Calculated properties

tetragonal LaNiRhGa2 (P4/nmm) / DFT (r2SCAN) / ε2^inter(3 eV): 9.4 / ε2^inter(5 eV): 6.0
Tl2Pm2US6 (C2/m) / r2SCAN+rVV10 shifted to the HSE06 gap (remark: 4f levels left out) / calculated onset–gap separation (E_onset − E_gap): 0.17 eV / photon energy at which the direct absorption coefficient reaches 10 μm⁻¹: 4.26 eV / direct absorption coefficient at 589 nm: 0.00 per μm / ideal solar cell efficiency η (thickness L = 0.5 μm, direct absorption): 5.6 %
monoclinic RbKGeSe2S (C2/m) / r2SCAN+rVV10 / avg. Bader vol. (Rb): 29.5 Å^3 / avg. Bader vol. (K): 22.1 Å^3 / avg. Bader vol. (Ge): 14.8 Å^3 / avg. Bader vol. (Se): 43.1 Å^3 / avg. Bader vol. (S): 33.9 Å^3
LaY2Pd9 (P4/mmm) / DFT (r2SCAN) / electronic DOS at the Fermi energy: 0.26 per eV per atom
monoclinic Fe2Ni3Ir5 (C2/m) / DFT (r2SCAN) / elastic constant C44: 186 GPa / elastic constant C55: 124 GPa / elastic constant C66: 171 GPa / elastic constant C15: 19.3 GPa / elastic constant C25: 4.8 GPa / elastic constant C35: -44.4 GPa
monoclinic La2S3 (P21/m) / r2SCAN+rVV10 shifted to the HSE06 gap / zero-frequency electronic refractive index: 2.45 / high-frequency dielectric constant ε∞: 6.02 / refractive index at 589 nm: 2.62 / optical anisotropy Δn in the long-wavelength limit: 0.031 / birefringence Δn at 589 nm: 0.035 / photon energy at which the direct absorption coefficient reaches 1 μm⁻¹: 2.77 eV; vs measured: La2S3 (γ, Th3P4-defect structure, I-43d): refractive index = 2.8 (at 550 nm), electronic permittivity = 7
triclinic C14H6CrO6S (P-1) / r2SCAN+rVV10 / principal EFG component Vzz at the Cr site: 4.34 ×10²¹ V/m² / chromium electric field gradient (EFG) asymmetry parameter: 0.10 / Cr quadrupolar coupling magnitude: 15.7 MHz / highest NQR transition frequency for Cr: 7.88 MHz / principal EFG component Vzz at the S site: 15.7 ×10²¹ V/m² / sulfur electric field gradient (EFG) asymmetry parameter: 0.53
orthorhombic SnTeSe (Pmn21) / r2SCAN+rVV10 / barycentre of the filled part of the Te 5p band referenced to the Fermi energy: -2.27 eV / 4p orbital population per Se atom (occupied states): 4.5 / barycentre of the filled part of the Se 4p band referenced to the Fermi energy: -2.42 eV
Ta5W3 (Cmmm) / DFT (r2SCAN) / mean net atomic charge of Ta from Bader analysis: 0.47 e / mean net atomic charge of W from Bader analysis: -0.79 e
tetragonal SrSc2Pt3 (P4/mmm) / DFT (r2SCAN) (remark: metallic, and in good metals electrons carry most of the heat) / Pugh's ductility index (B/G): 2.80 / speed of sound (longitudinal): 3.79 km/s / transverse speed of sound: 1.87 km/s / average elastic wave velocity vm: 2.10 km/s / TD: 231 K / κph,min: 0.57 W m⁻¹ K⁻¹
orthorhombic La2Pt8Sb (Amm2) / DFT (r2SCAN) / avg. Bader vol. (La): 20.6 Å^3 / avg. Bader vol. (Pt): 19.8 Å^3 / avg. Bader vol. (Sb): 19.2 Å^3
cubic Fe7Ni (Im-3m) / DFT (r2SCAN) / saturation magnetisation μ_0M_s: 2.46 T / spin polarization of the density of states at the Fermi level: -15 %